First-principles data

Calculations on yttrium sulfide fluoride (YSF) in R-3m with PBE yield a density ρ of 3.92 g/cm³, a decomposition energy (negative if stable) of 16 meV/atom and an E_coh of 5.79 eV atom⁻¹. In the lab, YSF (hexagonal β, P63/mmc) shows a density of 3.97 g/cm³ (X-ray density). Calculations on lead fluoroberyllate (PbBeF4) in P4/n with r2SCAN+rVV10 yield a density ρ of 6.68 g/cm³ and an E_coh of 4.82 eV atom⁻¹. With r2SCAN, we obtain for Sr2ZrNbO6 in P21/c a density ρ of 5.60 g/cm³, a decomposition energy (negative if stable) of 30 meV/atom, an E_coh of 6.59 eV atom⁻¹ and a Fermi-level density of states of 0.25 per eV per atom. With rev-vdW-DF2, we obtain for lutetium oxybromide (LuOBr) in Pmmn a density ρ of 6.57 g/cm³ and a decomposition energy (negative if stable) of 44 meV/atom.